{"formula": "Al(iBu)3 adsorbed on bare Cu(111)", "case": "adsorbed without dissociation, 0.67/nm²", "xc": "r2SCAN+rVV10", "shortest Al(adsorbate)-Cu(surface) bond length [Å]": 2.73, "shortest H(adsorbate)-Cu(surface) bond length [Å]": 1.92, "largest Δr(Al–C) upon adsorption [Å]": 0.065, "largest Δr(C–H) upon adsorption [Å]": 0.026, "largest change in carbon-carbon bond length on adsorption [Å]": -0.014}